Computed values

Within PBEsol on r2SCAN geometries, In migration by the vacancy mechanism in Ru2Al3 (I4/mmm) (on Ru's site, paired with a vacancy of Ru, rich limits set by the pure elements or spontaneous vacancies, ignoring other compounds) (remark: the same calculation in r2SCAN missed its lab check; an upper bound; diffusion in real samples may be far faster) is found to have a Q with thermal equilibrium vacancies (Ru-rich limit) of 5.42 eV and a Q with thermal equilibrium vacancies (Al-rich limit) of 3.75 eV.